With r2SCAN+rVV10, we obtain for orthorhombic NbPTe [No. 71] a formation energy of -0.60 eV/atom.